Simulation summary

When Ge2SiC (P-4m2, No. 115) (-3% uniaxial strain along [001]) is calculated with r2SCAN+D3(BJ), the calculated band gap is 0.00 eV.